crystal; symmetry; system; method; remark; result
Bi3Ba4LiO12; Im-3m; -; hybrid DFT (HSE06); -; energy of formation -1.8 eV per atom
SnZnAsSb; Cc; -; PET-OMAD-S (machine-learned potential); -; "shear modulus (Hill average) 23.91 GPa; Young's modulus (Hill average) 61.93 GPa; Poisson's ratio (Hill average) 0.295; longitudinal speed of sound in a polycrystal 3.805 km/s; transverse speed of sound in a polycrystal 2.052 km/s; elastic Debye temperature 225.0 K"
Pt2MgSi2; C2/m; neutral C_i, 30-atom cell, μi = μi(pure element); MACE-MPA-0 (machine-learned potential); -; defect formation energy 2.5 eV
Li2IrMg; Fmmm; -; DFT (PBEsol); -; density of states within about 0.4 eV of the Fermi level 0.425 states/eV per atom
RuLi2Na2O4; C2/m; Ni_Li, on 1 of 6 sublattice sites; DFT (r2SCAN); not the ground state; "calculated widest gap near the Fermi level 0.219 eV; calculated gap between filled and empty levels 0.082 eV"
Zn2AuLaSi; Imm2; (100) facet, 12.7 Å thick layer; BEEF-vdW; -; work function 4.0 eV
La4SrSe5; I4/mmm; -; BEEF-vdW; -; density of states within about 0.2 eV of the Fermi level 0.636 states/eV per atom
1T-TaS2; P-3m1; Se substituting for Ta, 1 in 9; vdW-DF3-opt1; -; density of states within about 0.4 eV of the Fermi level 0.391 states/eV per atom
MnSbTe; -; neutral V_Sb in a sheet, 36-site supercell; HSE03; doubtful: this k-mesh is coarse for a metal; work function 4.5 eV
Ga4PdPtSc2; Amm2; (010) facet, 4.2 Å thick layer; hybrid DFT (HSE06); -; calculated band gap 0.0 eV
Zn6Cu2Mn; C2/m; (010) facet, 5.7 Å thick layer; DFT (r2SCAN); not the ground state; net moment 0.4 μB per atom
HPN2; P2_12_12_1; neutral V_N (3-fold site), 32-atom cell, μi = μi(pure element); DFT-LDA; doubtful: it includes the strain energy of another functional's geometry; defect formation energy 3.7 eV
GaIn2TeSe2; Cm; 2D form, thickness of 2 layers; HISS; -; calculated smallest direct gap 2.018 eV
SnPdZr; P6_3/mmc; -; DFT (PBEsol); -; energy of formation -0.7 eV per atom
Hf3C2Sb; P6_3/mmc; neutral V_Hf (3-fold site), 48-atom cell, μi = μi(pure element); r²SCAN+D3(BJ)+SOC; doubtful: it includes the strain energy of another functional's geometry; defect formation energy 4.1 eV
Al2Lu5YN2; I4/mmm; -; DFT (r2SCAN); -; energy of formation -1.1 eV per atom
InSc4C2S; P-6m2; Si_In, on 1 of 4 sublattice sites; hybrid DFT (HSE06); -; substitution energy 0.5 eV
MnV2Br6; C2/m; 2D form, 1L nanosheet; r²SCAN+rVV10; not the ground state; electron affinity 3.7 eV
InGa2As2Sb; P1; -; DFT (r2SCAN); -; "density 5.485 g/cm³; mean distance to the nearest neighbour 2.516 Å; mean distance from Ga to its 4 nearest neighbours 2.538 Å"
AlIn2Zr; I4/mmm; neutral Zr_In, 36-atom cell, μi = μi(pure element); PET-MAD-S 1.6 (machine-learned potential); -; defect formation energy 0.8 eV
Ca5Al4; C2/m; neutral Al vacancy (next to 2 Al), 36-atom cell; DFT-LDA; -; density of states within about 0.4 eV of the Fermi level 0.738 states/eV per atom
TiMgSiO5; P1; Cu_Mg (site 2 of 2), on 1 of 4 sublattice sites; PBEsol+SOC; -; "net spin moment of the cell 0.999 μB; largest spin moment on one atom 0.599 μB; largest orbital moment on one atom, in size 0.113 μB"
Zn3Hg2Te5; I-4m2; -; DFT (PBEsol); -; lowest optical phonon at the zone centre (negative if imaginary) 18.21 cm⁻¹
AuGa; -; (10-10) film, about 10 Å thick; DFT (r2SCAN); -; work function 4.3 eV